DFT results

Calculations on a Ga atom (bonded to 4 O; 3.45 Å from the defect) at interstitial H (charge -1; as a hydroxyl; nearest metals In at 2.6 Å, In at 2.6 Å, In at 2.8 Å, Zn at 3.1 Å and In at 3.2 Å) in amorphous mixed oxide of indium, gallium and zinc in the atomic proportions 2:2:1 with r2SCAN (remark: such values missed their lab check; a learned potential made the glass; metals trap two of the electrons, and in HSE06 such forms are almost never as stable as charge +1; includes a lasting rearrangement of the glass) yield a ⁷¹Ga quadrupolar coupling constant C_Q of -13.4 MHz and an electric-field-gradient (EFG) asymmetry η of 0.66.

Calculations on the surface reaction CCHCHCHC(C)CHC_ads → CCHC(C)CHCCHC_ads + H_ads on single-crystal Ru(10-11) with harmonic transition-state theory on RPBE//rev-vdW-DF2 yield a log10 of the forward rate constant in s⁻¹ at 200 °C of 4.9, a log10 of the forward rate constant in s⁻¹ at 300 °C of 6.4, a log10 of the forward rate constant in s⁻¹ at 400 °C of 7.5 and a log10 of the reverse rate constant in s⁻¹ at 300 °C, per site at unit coverages of 2.1.

With LAK on r²SCAN geometries, we obtain for an In atom (bonded to 6 O; to 5 O without the defect; 3.14 Å from the defect) at interstitial H (charge +1; as a hydroxyl; nearest metals In at 2.8 Å, Zn at 2.9 Å, In at 3.0 Å, Zn at 3.0 Å and In at 3.1 Å) in amorphous InGaZnO4 with a low mass density of 5.24 g cm⁻³ (remark: such values missed their lab check, which had only other elements; a learned potential made the glass; includes a lasting rearrangement of the glass) a C_Q(¹¹⁵In) of -209 MHz.

With rev-vdW-DF2, we obtain for the Sn(NO3)4 crystal (molecular crystal in the P21/c structure, primitive cell of 4 formula units) (remark: this method missed its lab check on differences between like compounds; this functional's sublimation energies depend on the pseudopotentials) a sublimation energy at 0 K without ZPE of 82.2 kJ mol⁻¹, a subl. enthalpy (298 K) of 76.9 kJ mol⁻¹, an E(unrelaxed isolated molecule) − E(crystal per molecule) of 85.1 kJ mol⁻¹ and a negative of the monomer deformation energy in the crystal (−E_def) of -2.8 kJ mol⁻¹.

With r²SCAN+rVV10, we obtain for 2% biaxially compressed free-standing ML 2H-MoS2 containing one Re_Mo defect (remark: a lower bound, as the guest's own compounds aren't counted; not checked against measurements) an E^f[D^0] at the Mo-rich limit, with hcp Re as the Re reservoir of 2.00 eV and an E^f[D^0] at the S-rich limit, with hcp Re as the Re reservoir of -0.73 eV.

With HSE06, we obtain for B on N's site in GaAl7N8 (Cm) (an ordered alloy, on the 4b site with 3 Al + 1 Ga neighbours at a mean 1.90 Å) a ZPL energy for hole capture by the -1 charge state of 2.71 eV, a Franck-Condon shift d_FC for capture of a hole by a center of charge -1 of 0.69 eV, an average vibrational quantum for hole capture by a center of charge -1 of 74 meV, a Huang–Rhys factor (lower bound) for hole capture in the -1 charge state of 9.3, a classical activation barrier to radiationless hole capture at a centre of charge -1 of 1.47 eV and a luminescence band maximum for radiative capture of a hole by the defect with charge -1 of 2.02 eV.

Calculations on a rocksalt (RS) Al0.75Sc0.25N supercell with 18.8 substitutional Mg atoms per 100 cation sites and 6.25 compensating vacancies per 100 N sites (zero stress, one Al27Sc12Mg9N45 special quasirandom structure (SQS)) with r²SCAN+rVV10 (remark: this method missed its lab check) yield a total energy relative to the wurtzite structure of -22.4 meV per formula unit.

Calculations on the reaction Si-CH3 + H2 → Si-H + CH4 of one molecule with one Si-CH3 bond in Si30C10O55H30 model of organosilicate glass (SiCOH) with a methyl-to-silicon ratio of 1:3 (attack on Si bonded to 3 O and 1 C, cleaving one 1.83 Å bond to C that carries 3 H and 1 Si, at 107°, 112° and 113° to that bond, site chosen for low TS energy) with r²SCAN+rVV10 (remark: this method missed its lab check on reaction energies; the glass is a bond-switching model) yield a ΔG of reaction with the byproduct outgassed at 25 °C, 1 bar per gas of 0.01 eV, a ΔG of reaction with the byproduct outgassed at 400 °C, 1 bar per gas of -0.04 eV and a ΔG of reaction with the byproduct outgassed at 900 °C, 1 bar per gas of -0.05 eV.

Calculations on the reaction N-H* + InMe3 → N-InMe2* + CH4 (first ligand exchange) on Si(100)-(2×1), with one NH2 and one H on each dimer, and every NH2 on the same side of the row (1.18 nm² cell) with transition-state theory on ωB97M-V//r²SCAN+rVV10 (remark: r2SCAN+rVV10 missed its lab check on barriers) yield a log₁₀ of the first-order rate constant for reaction from the adsorbed state, in s⁻¹, at 100 °C of -2.2, a log₁₀ of the first-order rate constant for reaction from the adsorbed state, in s⁻¹, at 200 °C of 0.9, a log₁₀ of the first-order rate constant for reaction from the adsorbed state, in s⁻¹, at 300 °C of 3.0 and a log₁₀ of the first-order rate constant for reaction from the adsorbed state, in s⁻¹, at 400 °C of 4.4.

With optB88-vdW//rev-vdW-DF2, we obtain for the reaction NH2N* → NHN* + H* on Mo(111) (remark: not checked against measurements) a reaction energy for separately adsorbed reactants and products of -0.34 eV.

With HSE06-D3(BJ)//r²SCAN+rVV10, we obtain for the etch step (*O)3SiF + CH2F2(g) → (*O)2SiF2 + *OCH2F (CH2F2 breaking the Si-O back bond) on α-cristobalite SiO2(101) with 4.9 Q3 silanols per nm² (periodic surface cell, 1.63 nm² in area) (remark: not checked against measurements) an adsorption energy of the reactant in the initial state, negative when bound of -0.36 eV and a reaction energy from the separated reactants to the product of 0.36 eV.

With r2SCAN, we obtain for Se on N's site at the inversion domain boundary of the type IDB* on (10-10) in AlN (P63mc) (charge +1) a Bader charge on Se at the site closest to the fault plane of -1.69 e, a distance between selenium and its closest atom, for Se on the site nearest the fault plane of 2.247 angstrom, a Bader charge on Se in the bulk-like region far from the fault of -1.69 e and a d_NN(Se) far from the fault of 2.27 angstrom.